crystal, symmetry, case, functional, remark, result
KHS3, P21, -, r²SCAN+rVV10, -, volume 22.1 Å³/atom
V3Sr5O13, P63/m, -, r²SCAN+U, -, density ρ 4.06 g/cm3; energy above the convex hull of competing phases 20 meV/atom
α-MnNaO2, C2/m, -, r2SCAN meta-GGA, -, computed band gap 1.89 eV
LaBaF5, C2/c, -, r2SCAN meta-GGA, -, volume 16.5 Å³/atom
Ca2NBr, R-3m, -, r²SCAN+rVV10, -, magnetic moment 0.00 μB/atom
andalusite-type Al2GeO5, -, -, the RPA on the bulk modulus (on r²SCAN's orbitals), -, B_RPA 147.7 GPa
Co2Sc6Ge, Immm, -, r2SCAN meta-GGA, -, magnetic moment 0.00 μB/atom
geikielite (TiMgO3), R-3, (10-14) surface, r2SCAN meta-GGA, -, surface energy per unit area 1.16 J/m^2
NiLa4LiO8, Cmmm, "(110) surface, a different cut", r2SCAN meta-GGA, may be polar, surface energy per unit area 1.19 J/m^2
ZnEu2Ge3, P63/mmc, (11-28) surface, r2SCAN meta-GGA, -, surface energy per unit area 0.84 J/m^2
V2Ga4O9, C2/m, -, r²SCAN+U, -, K0 180 GPa
Pb4Ni3La4, R3, -, r2SCAN meta-GGA, -, computed band gap 0.00 eV
MnGa, I41/amd, -, DFT (PBEsol), -, density ρ 7.80 g/cm3; energy above the convex hull of competing phases 87 meV/atom; N(EF) 0.44 per eV per atom
CuSbAs2, I-42d, -, HSE06 hybrid DFT, -, computed band gap 0.00 eV
rock-salt SrS, Fm-3m, -, "diffusion Monte Carlo on cohesion (with LDA's fixed nodes, against r²SCAN)", -, cohesive energy correction ΔE_coh from diffusion quantum Monte Carlo -0.06 eV atom⁻¹
HfCa2O4, Pbam, -, HSE06 hybrid DFT, -, computed direct band gap 5.48 eV